compound & symmetry & theory & result \\
\hline
BaAg$_{4}$Sn$_{2}$Sb$_{2}$ & I4/mmm & r2SCAN+rVV10 & calculated E$_{gap}$ 0.00 eV \\
Sr$_{2}$MnPtO$_{6}$ & Fm$\bar{3}$m & r2SCAN+U & volume per atom 11.9 Å³ per atom \\
PdS$_{2}$Br$_{6}$ & P$\bar{1}$ & r2SCAN+rVV10 & formation enthalpy -0.16 eV atom⁻¹ \\
K$_{2}$SeS$_{2}$ & Cmc2$_{1}$ & HSE06 & calculated E$_{gap}$ 1.99 eV \\